First-principles data

We ran DFT (r2SCAN) on the Cu_Zn defect in cubic ZnO2 (1 in 16) and found that its net μ_spin per cell is 1 Bohr magnetons and its maximum site-projected spin moment is 0.598 Bohr magnetons.
We ran r²SCAN+D3(BJ) on I substituting for Te (site 2 of 2) in BiTe2Br4 (space group P-1) (1 in 8) and found that its net μ_spin per cell is 1 Bohr magnetons and its maximum site-projected spin moment is 0.271 Bohr magnetons.